compound & symmetry & theory & result \\
\hline
MnAl2Te4 & I-42m & r2SCAN+rVV10 & barycentre of the filled part of the Te 5p band referenced to the valence band edge Ev -2.32 eV \\
LaHBrCl & R3m & r2SCAN+rVV10 & barycentre of the filled part of the Br 4p band referenced to the valence band edge Ev -1.23 eV; occupation n_3p per Cl atom 5.4; barycentre of the filled part of the Cl 3p band referenced to the valence band edge Ev -1.99 eV \\
Na₂CeCuCl₈ & P-1 & r2SCAN+U+rVV10 & barycentre of the filled part of the Cl 3p band referenced to the valence band edge Ev -1.61 eV \\
K₃Pu₂ZrTe₆ & C2/m & r2SCAN+rVV10 & barycentre of the filled part of the Zr 4d band referenced to the valence band edge Ev -2.87 eV; occupation n_5s per Te atom 1.7; barycentre of the filled part of the Te 5s band referenced to the valence band edge Ev -11.16 eV; occupation n_5p per Te atom 4.7; barycentre of the filled part of the Te 5p band referenced to the valence band edge Ev -2.77 eV \\
K₂LiNpSe₄ & P2/m & r2SCAN+rVV10 & barycentre of the filled part of the Se 4p band referenced to the valence band edge Ev -1.62 eV \\
CsLaI4 & Cmc21 & r2SCAN+rVV10 & barycentre of the filled part of the I 5p band referenced to the valence band edge Ev -1.11 eV \\
K₂SnAsH & P2₁/m & r2SCAN+rVV10 & barycentre of the filled part of the As 4s band referenced to the valence band edge Ev -10.07 eV; occupation n_4p per As atom 4.1; barycentre of the filled part of the As 4p band referenced to the valence band edge Ev -1.81 eV; occupation n_1s per H atom 1.2; barycentre of the filled part of the H 1s band referenced to the valence band edge Ev -4.70 eV \\
KLiThTe3 & Cmcm & r2SCAN+rVV10 & barycentre of the filled part of the Te 5s band referenced to the valence band edge Ev -9.73 eV; occupation n_5p per Te atom 4.7; barycentre of the filled part of the Te 5p band referenced to the valence band edge Ev -1.31 eV \\
SrPb₂MnCl₈ & P2/m & r2SCAN+U+rVV10 & barycentre of the filled part of the Cl 3p band referenced to the valence band edge Ev -2.08 eV \\
Mn3Si2Te6 & P-31c & r2SCAN+rVV10 & barycentre of the filled part of the Te 5p band referenced to the valence band edge Ev -2.98 eV \\
Cs₂SrYbSb₂ & P-4m2 & r2SCAN+rVV10 & barycentre of the filled part of the Sb 5s band referenced to the valence band edge Ev -8.97 eV; occupation n_5p per Sb atom 4.5; barycentre of the filled part of the Sb 5p band referenced to the valence band edge Ev -2.10 eV \\
Tl2RuCl6 & I4/mmm & r2SCAN+rVV10 & barycentre of the filled part of the Cl 3p band referenced to the valence band edge Ev -2.90 eV \\